When the barium titanium chromium oxide Ba3TiCr2O9 [P6_3/mmc, #194] is calculated with PBE+U, the cell length a is 5.704 Å and the c is 13.98 Å. When the tin hafnium germanide Sn4HfGe3 [P3m1, #156] is calculated with DFT (PBE), the mean atomic volume is 31.3 Å³ per atom.